Calculated properties

According to r²SCAN, LiNbO3 (R3c) (LiNbO3-type structure, in uniaxial strain normal to (10-10), lateral lattice held) has a small-strain longitudinal modulus of 208 GPa.